* monoclinic Cs₃LaCl₆ (C2/c): r2SCAN+rVV10 electron density-of-states effective mass 20 m_0, effective conduction band density of states (300 K) 2.3e+21 cm^-3, splitting between the lowest and second-lowest conduction bands 0.00 eV, effective mass (holes) 11 m_0, density-of-states mass m_d* for holes 8.9 m_0, effective density of states for holes at T = 300 K 6.7e+20 cm^-3
* orthorhombic cobalt disulphide (CoS₂) (Pnma): r2SCAN shifted to the HSE06 gap calculated optical absorption onset relative to E_g 0.38 eV, direct optical absorption onset E_onset at 10 μm⁻¹ 1.54 eV, absorption coefficient at 589 nm from direct transitions 32 per μm, ideal solar cell efficiency for a 0.5 μm thick absorber with direct absorption only 19.7 %